bare CoSi2(111), ending in a Si-Co-Si trilayer, ordered monolayer of the phosphonic acid C4H11O3P (R-PO(OH)2 → RPO3H* + ½ H2, R = butyl), surface density 3.28 molecules per nm², 2 in each cell / rev-vdW-DF2 (remark: this kind of calculation missed its lab check; such tilts were far too large; a proton has passed between the heads, so the equation gives their average form; includes a rearrangement of the surface) / average tail tilt angle from the surface normal 52.5 degrees
bare tetragonal SrTiO3(001), SrO-ended, ordered monolayer of the phosphonic acid C12H27O3P (R-PO(OH)2 → RPO3H* + H*, R = dodecyl, H* on a surface anion), 4.95 molecules per nm², 3 per cell / rev-vdW-DF2 (remark: this kind of calculation missed its lab check; such tilts were far too large) / average tail tilt angle from the surface normal 29 degrees